DFT results

Cl2 on OH/H-terminated Ge(100)-(2×1), one of each per dimer, with the OH groups all on one side of the dimer row, coverage 0.78 × 10¹⁴ cm⁻², molecular state; r2SCAN+rVV10 (remark: at best metastable, as a reacted form is lower in r2SCAN+rVV10); shortest bond from adsorbate Cl to surface O: 2.37 Å; shortest hydrogen bond (O-H···Cl, from the surface's H to the acceptor): 2.44 Å; largest change in Cl-Cl bond length on adsorption: 0.070 Å